amorphous In-Ga-Zn oxide (In:Ga:Zn = 1:1:2), In atom (bonded to 6 O at 2.13 to 2.23 Å), defect-free, quenched sample 4 | r²SCAN (remark: such values missed their lab check, which had only other elements; a learned potential made the glass) | C_Q(¹¹⁵In): -73 MHz | electric field gradient asymmetry parameter: 0.13
indium zinc oxide (amorphous, 1 In per 2 Zn), In atom (bonded to 5 O at 2.05 to 2.17 Å), defect-free, quenched sample 1 | LAK on r²SCAN geometries (remark: such values missed their lab check, which had only other elements; a learned potential made the glass) | C_Q(¹¹⁵In): 106 MHz
amorphous In-Ga-Zn oxide (In:Ga:Zn = 5:1:6), In atom (bonded to 4 O at 1.99 to 2.09 Å), defect-free, quenched sample 3 | HSE06 on r²SCAN geometries (remark: such values missed their lab check, which had only other elements; a learned potential made the glass) | C_Q(¹¹⁵In): 340 MHz
amorphous In-Zn oxide (In:Zn = 2:1), In atom (bonded to 4 O and 1 H; to 5 O without the defect; 2.14 Å from the defect) at an O vacancy holding two H (charge +2; as one H on metal and a hydroxyl; the missing O was bonded to 4 In; nearest metals In at 2.1 Å, In at 2.2 Å, In at 2.7 Å, In at 3.1 Å and In at 3.5 Å) | r²SCAN (remark: such values missed their lab check, which had only other elements; a learned potential made the glass) | C_Q(¹¹⁵In): -171 MHz | electric field gradient asymmetry parameter: 0.23
amorphous InGaZnO4 of low density (4.75 g/cm³), In atom (with a share of the trapped electrons; neighbours O at 2.12 and 2.19 Å; nearest metal In at 3.39 Å; 3.6 Å from the defect) at interstitial H (charge -1; as a hydroxyl; nearest metals Zn at 2.5 Å, In at 2.7 Å, In at 2.7 Å, Ga at 2.9 Å and Ga at 3.6 Å) | r²SCAN (remark: such values missed their lab check, which had only other elements; a learned potential made the glass; it may ionize in a larger cell; metals trap two of the electrons, and in HSE06 such forms are almost never as stable as charge +1) | C_Q(¹¹⁵In): 438 MHz | electric field gradient asymmetry parameter: 0.65
amorphous In-Ga-Zn oxide (In:Ga:Zn = 4:1:1), In atom (bonded to 6 O; 3.94 Å from the defect) at interstitial H (charge -1; as H on metal; nearest metals Zn at 1.6 Å, In at 1.8 Å, In at 3.0 Å, Ga at 3.2 Å and In at 3.2 Å) | r²SCAN (remark: such values missed their lab check, which had only other elements; a learned potential made the glass; usually not the lowest form at this charge) | C_Q(¹¹⁵In): 343 MHz | electric field gradient asymmetry parameter: 0.44
amorphous In-Ga-Zn oxide (In:Ga:Zn = 2:2:1), In atom (bonded to 5 O; 3.92 Å from the defect) at interstitial H (charge +1; as a hydroxyl; nearest metals Ga at 2.3 Å, Zn at 2.6 Å, Ga at 2.9 Å, In at 3.1 Å and Ga at 3.2 Å) | LAK on r²SCAN geometries (remark: such values missed their lab check, which had only other elements; a learned potential made the glass; includes a lasting rearrangement of the glass) | C_Q(¹¹⁵In): -160 MHz
amorphous In-Ga-Zn oxide (In:Ga:Zn = 4:2:3), In atom (bonded to 5 O; 3.92 Å from the defect) at an O vacancy holding two H (charge 0; as two H on metals; the missing O was bonded to 3 In; nearest metals In at 1.9 Å, In at 2.2 Å, In at 2.3 Å, Zn at 2.9 Å and Zn at 3.2 Å) | r²SCAN (remark: such values missed their lab check, which had only other elements; a learned potential made the glass) | C_Q(¹¹⁵In): -187 MHz | electric field gradient asymmetry parameter: 0.58
a-InGaZnO (In:Ga:Zn = 3:1:2), In atom (bonded to 5 O and 1 H; to 6 O without the defect; 2.24 Å from the defect) at interstitial H (charge -1; as H on metal; nearest metals Ga at 1.6 Å, In at 2.2 Å, Zn at 3.2 Å, Zn at 3.3 Å and Zn at 3.3 Å) | LAK on r²SCAN geometries (remark: such values missed their lab check, which had only other elements; a learned potential made the glass; usually not the lowest form at this charge) | C_Q(¹¹⁵In): -235 MHz
indium zinc oxide (amorphous, 1 In per 3 Zn), In atom (bonded to 5 O and 1 H; to 6 O without the defect; 1.99 Å from the defect) at an O vacancy holding two H (charge 0; as two H on metals; the missing O was bonded to 1 In and 3 Zn; nearest metals Zn at 1.9 Å, Zn at 2.1 Å, Zn at 2.2 Å, In at 2.3 Å and Zn at 3.0 Å) | LAK on r²SCAN geometries (remark: such values missed their lab check, which had only other elements; a learned potential made the glass) | C_Q(¹¹⁵In): -149 MHz
a-InGaZnO (In:Ga:Zn = 10:1:1), In atom (bonded to 5 O; 3.88 Å from the defect) at an O vacancy (charge 0; the missing O was bonded to 3 In; nearest metals In at 1.3 Å, In at 1.9 Å, In at 2.5 Å, In at 3.6 Å and In at 3.6 Å) | HSE06 on r²SCAN geometries (remark: such values missed their lab check, which had only other elements; a learned potential made the glass; includes a lasting rearrangement of the glass) | C_Q(¹¹⁵In): 147 MHz
a-InGaZnO (In:Ga:Zn = 2:1:1), In atom (bonded to 4 O at 2.04 to 2.11 Å), defect-free, quenched sample 7 | r²SCAN with semicore states (remark: such values missed their lab check, which had only other elements; a learned potential made the glass; the sign means little, as η is near 1) | C_Q(¹¹⁵In): 231 MHz